DFT results

HCO adsorbed on Cu(111) by RPBE//rev-vdW-DF2 (remark: the same calculation in rev-vdW-DF2 missed its lab check) → formation energy (against CH4(g), H2O(g) and H2(g)) 3.07 eV
near-interfacial V_O in model 2 of an amorphous SiO2/InGaZnO4 bilayer, both layers amorphous, 1.8 Å into the amorphous SiO2 from interface 1, total charge 0, reaction: Si-Si + HCl → Si-Cl + H-Si by r2SCAN+rVV10 + transition-state theory with a kT/h prefactor (remark: one path at one site in one model; may include a change elsewhere in the stack; not checked against measurements) → log10 of the zero-point-corrected forward rate per second (at 125 °C) 9.5, log10 of the zero-point-corrected forward rate per second (at 400 °C) 11.1, log10 of the zero-point-corrected reverse rate per second (at 125 °C) -31.0, log10 of the zero-point-corrected reverse rate per second (at 400 °C) -12.8
the reaction AlI* → Al* + I* on Al/Sc-terminated Al3Sc(111) by RPBE//rev-vdW-DF2 → activation barrier from the adsorbed reactant 0.33 eV, energy of the transition state relative to the gas-phase reactant -1.53 eV
dissociation of aqueous C7H6NO4⁺ into H⁺ and C7H5NO4, ligand, in any protonation state: dipicolinate by ωB97M-V/SMD//B3LYP-D4 with 12 explicit outer waters (remark: the method's mean absolute error on like measurements is 1.1 log units) → pKa at 25 °C -0.2, standard Gibbs energy of reaction at 25 °C -1.1 kJ/mol
ferroelectric LiTaO3 (R3c), substitutional ruthenium on the lithium site by DD-RSH-CAM → distance from the Ru atom to its nearest neighbour, O (charge +2) 2.00 Å, displacement of the Ru atom from the lattice site (charge +2) 0.33 Å, distance from the Ru atom to its nearest neighbour, O (charge +1) 2.08 Å, displacement of the Ru atom from the lattice site (charge +1) 0.38 Å, distance from the Ru atom to its nearest neighbour, O (charge 0) 2.11 Å, displacement of the Ru atom from the lattice site (charge 0) 0.42 Å
gas-phase dissociative electron attachment e⁻ + BH(NEtMe) → BH + NEtMe⁻ by B2GP-PLYP-D3(BJ)//ωB97X-D3(BJ) (remark: not checked against measurements) → thermochemical threshold energy at 0 K 4.14 eV
silylated SiO2 (α-cristobalite, (101) face) with 2.4 –OSi(CH₃)₃ and 2.4 residual OH per nm², C atom (in a molecule with no bond to the surface; bonded to H and 2 C) of intact adsorbed acetylacetone (enol), areal coverage of 0.61 per square nanometer by r2SCAN on r2SCAN+rVV10 geometries (remark: one of several forms of this termination; at best metastable, as a reacted form is lower) → Bader charge of C (ground state) 0.06 e, Bader charge of C (with the core hole, counting its charge) -1.27 e, adsorbate's gain of Bader electrons with the core hole (which overstates the charge transfer) 0.08
surface reaction CH3CH2CH2CH3_ads → CH3CH2CH2CH2_ads + H_ads on single-crystal Ir(211) by RPBE//rev-vdW-DF2 (remark: not checked against measurements) → reaction energy (each species adsorbed separately) -0.53 eV
Sn in place of one Nb atom 1.2 Å below the Si-terminated NbSi2(10-12) surface, Sn relaxes off the site by BEEF-vdW on rescaled rev-vdW-DF2 geometries (remark: the same calculation in rev-vdW-DF2 missed its lab check on pure metals) → substitution energy (Sn taken from solid α-Sn, Nb returned to solid Nb) 1.72 eV, segregation energy (from the like site 4.1 Å deep, negative if this site is favored) -3.01 eV
arsenic dangling bond with two Ga back-bond neighbors near the interface between Al2O3 and As-terminated GaAs(001), 0.7 Å into the GaAs from interface 1, the upper As-terminated (001) face of GaAs against Al2O3, total charge 0, reaction: among the atoms of As• + HF, a step that breaks As-As, O-Al and F-H and forms As-H, As-As and Al-F by RPBE (remark: one path at one site in one model; may include a change elsewhere in the stack; not checked against measurements) → reaction energy from separated reactants to separated products 0.41 eV
gas-phase dissociative ionization e⁻ + YH(vinyl)2 → YH(vinyl)⁺ + C2H3 + 2 e⁻ by ωB97M-V//ωB97X-D3(BJ) (remark: not checked against measurements) → thermochemical threshold energy at 0 K 9.26 eV
clean TiN(100), reaction Mo(PhEt)2 → C16H19Mo* + H* (by C-H scission, on the surface's metal atoms; Mo(PhEt)2 = bis(ethylbenzene)molybdenum) at a full inhibitor layer of acetylacetone (enol) (bound by Hacac → C5H7O2* + ½ H2; 3.4 per nm²), less one molecule per cell,, in-plane cell area 1.78 nm² by r2SCAN+rVV10 (remark: not checked against measurements; its electronic state is in doubt) → transition-state energy (relative to the separated reactants) 1.29 eV, activation barrier (from the adsorbed state) 2.03 eV, shift of the transition-state energy by the inhibitor (inhibited less uninhibited surface, each at its best site) 1.36 eV
amorphous InGaZnO4 cooled from the melt at 3 K/ps, Zn atom (bonded to 4 O; 2.56 Å from the defect) at interstitial H (charge -1; as a hydroxyl; nearest metals In at 2.5 Å, Zn at 2.6 Å, In at 2.6 Å, Ga at 2.8 Å and Zn at 2.8 Å) by HSE06 on r2SCAN geometries (remark: such values missed their lab check; a learned potential made the glass; it may ionize in a larger cell; metals trap two of the electrons, and in HSE06 such forms are almost never as stable as charge +1) → quadrupole coupling C_Q of ⁶⁷Zn -13.3 MHz
Si40O40N18C10H14 model of amorphous SiOCN with 11 at.% hydrogen, reaction Si-O + H2O → Si-OH + H-O of one molecule with one Si-O bond, single representative site, bond length 1.66 Å, bond angle 120° at the leaving O, nearest neighbors 2 O, 1 N and 1 C for the attacked Si and 2 Si for the leaving O by r2SCAN+rVV10 (remark: the glass is a bond-switching model) → zero-point correction to the energy of the molecule beside the bond before it reacts (relative to the free gas and the empty glass) 0.08 eV
non-crystalline Ga2O3, Ga atom (bonded to 4 O; 3.81 Å from the defect) at an O vacancy holding one H (charge +1; as H on metal; the missing O was bonded to 3 Ga; nearest metals Ga at 1.7 Å, Ga at 1.8 Å, Ga at 2.4 Å, Ga at 3.0 Å and Ga at 3.1 Å) by DFT-r2SCAN (remark: such values missed their lab check; a learned potential made the glass; includes a lasting rearrangement of the glass) → quadrupole coupling C_Q of ⁷¹Ga -11.9 MHz, field-gradient asymmetry η 0.38
a-InGaO (In:Ga = 1:1), Ga atom (bonded to 5 O; 3.37 Å from the defect) at interstitial H (charge -1; as H on metal; nearest metals In at 1.9 Å, In at 2.3 Å, In at 2.7 Å, In at 3.2 Å and Ga at 3.4 Å) by DFT-r2SCAN (remark: such values missed their lab check; a learned potential made the glass; usually not the lowest form at this charge) → quadrupole coupling C_Q of ⁷¹Ga -11.0 MHz, field-gradient asymmetry η 0.76